| crystal | symmetry | system | functional | remark | conduction-band effective mass [mₑ] |
|---|---|---|---|---|---|
| C2H8ClN5O | P-1 | -4.5% uniaxial strain along [001] | r2SCAN+D4 | doubtful | 4.10 |
| tellurium dioxide | C2/c | under +4.5% shear between [100] and [010] | r2SCAN+rVV10 | - | 0.46 |